Simulation summary

Calculations on a free-standing ZrO2 slab (parent phase: polar orthorhombic Pca21, orientation: (101), cation layers: 8) (P ∥ c, 1 H2O(ads) per face, 37 Å² cell) with r²SCAN+rVV10 (remark: not checked against measurements; it may have no barrier to the lower form; only metastable) yield a cation layer 7–8 spacing change vs. bulk (layer 1 at the positive polar face) of -8.8 %.